At the DFT-r2SCAN level, Tc3Al5B (Cmcm) shows a shear modulus of 93 GPa and a Young's modulus of 240 GPa.
According to DFT-r2SCAN, RaWS4 (I41/acd) has a volume of 33.7 Å³ per atom.
According to DFT-r2SCAN, KCu2NbS4 (Ama2) has a density of 3.41 g/cm³, an energy above competing phases of -8 meV/atom and a cohesive energy of 4.35 eV/atom.
According to r2SCAN+rVV10, Ba$_{16}$Hf$_{8}$S$_{35}$ (P1) has a net magnetic moment of 0.00 μB per atom.
At the DFT-HSE06 level, Li$_{4}$BiTa$_{2}$SbO$_{12}$ (Pc) shows a calculated band gap of 2.68 eV.
According to r2SCAN+rVV10, the (100) surface of PdGaF$_{7}$ (P2$_{1}$/c) has a semilocal ionisation energy of 10.18 eV and a semilocal electron affinity of 9.39 eV.
According to r2SCAN+rVV10, Ca$_{2}$Zn$_{2}$As$_{2}$S (R-3m) has a net magnetic moment of 0.00 μB per atom.
At the DFT-r2SCAN level, KSc$_{2}$Hf$_{5}$N$_{8}$ (R-3m) shows a density of 9.52 g/cm³, an energy above competing phases of 13 meV/atom, a cohesive energy of 6.83 eV/atom and a states at Fermi level of 0.19 per eV per atom.
According to DFT-r2SCAN, LiV$_{7}$O$_{16}$ (Pm) has a density of 3.82 g/cm³, an energy above competing phases of 29 meV/atom, a cohesive energy of 5.88 eV/atom and a states at Fermi level of 0.18 per eV per atom.
At the r2SCAN+rVV10 level, NaMg$_{4}$Ti (Pmma) shows a shear modulus of 20 GPa and a Young's modulus of 51 GPa.
At the r2SCAN+rVV10 level, ReIrPt (Pnma) shows a volume of 14.6 Å³ per atom.
According to r2SCAN+rVV10, La$_{4}$ScAu$_{2}$Bi (I4/mcm) has a shear modulus of 22 GPa and a Young's modulus of 59 GPa.
At the r2SCAN+rVV10 level, In$_{7}$AsP$_{6}$ (Cmc2$_{1}$) shows a volume of 25.8 Å³ per atom.
According to DFT-r2SCAN, Os$_{4}$GeSi$_{3}$ (R3) has a net magnetic moment of 0.00 μB per atom.
According to DFT-r2SCAN, UCo$_{15}$Ga$_{16}$ (Fm-3m) (nonmagnetic calculation) has a density of 9.50 g/cm³, a cohesive energy of 3.85 eV/atom and a states at Fermi level of 0.833 per eV per atom.
At the r2SCAN+D4 level, Sb2Te3 (C2/m) shows a calculated least direct gap of 0.60 eV.
At the r2SCAN+rVV10 level, C$_{7}$N$_{2}$S$_{2}$F$_{5}$ (C2/c) shows a bulk modulus of 15 GPa.
At the DFT-r2SCAN level, MgMoN$_{2}$ (R3m) shows a shear modulus of 199 GPa and a Young's modulus of 476 GPa.
At the DFT-r2SCAN level, Nb$_{2}$Mo$_{2}$O$_{11}$ (P2$_{1}$2$_{1}$2) shows a density of 4.34 g/cm³, an energy above competing phases of 15 meV/atom and a cohesive energy of 6.13 eV/atom.
According to DFT-PBEsol, Zr$_{3}$Ta$_{2}$Ga$_{3}$C (P6$_{3}$/mcm) has a shear modulus of 102 GPa and a Young's modulus of 251 GPa.
At the DFT-r2SCAN level, TaVO5 (Pnma) shows a formation energy of -2.83 eV per atom.
According to DFT-HSE06, Cu$_{2}$Ta$_{4}$O$_{11}$ (C2/c) has a net magnetic moment of 0.00 μB per atom.
At the r2SCAN+U+rVV10 level, Ca2CuO2I2 (P4/mnc) shows a calculated band gap of 1.25 eV.
At the DFT-r2SCAN level, Zn3BN3 (P63/m) shows an energy above competing phases of 46 meV/atom.